First-principles data

HSE06 run on diamond cubic Si (Fd-3m), Ga on Si's site next to interstitial Cr, in its lowest form at each charge finished: defect relaxation volume for q = 0 = 11.3 Å^3, formation energy sensitivity to equibiaxial tensile strain in the (001) plane for the defect with charge 0, ∂E_form/∂ε = -87 meV/%, dE_f/dε for uniaxial stress ∥ [110] (ε > 0 in tension, q = 0, min. over orientations) = -44 meV/%, strain sensitivity of the defect formation energy under [110] uniaxial tensile stress, signed maximum over orientations (q = 0) = -38 meV/%
r2SCAN run on alpha-quartz SiO2 (P3221), N on O's site next to N on O's site, in its lowest form at each charge (remark: depends on the cell's size; not checked against measurements) finished: V_rel (q = +1, EF = VBM) = -25.4 Å^3, trace of the relaxation volume tensor for q = +1, EF at the CBM = -10.5 Å^3
HSE06 run on monoclinic zirconium oxide, La_Zr-C_O, in its lowest form at each charge (remark: not checked against measurements) finished: defect relaxation volume for q = 0 = 19.3 Å^3
r2SCAN run on TiSi2 (Cmcm), rearranged defect that replaces one Ti with B finished: relaxation volume V_rel calculated with a supercell of 216 lattice sites = -3.3 Å^3, distance from the point-defect atom to the closest silicon atom = 2.01 angstrom, Bader charge on the B point-defect atom = -1.96 e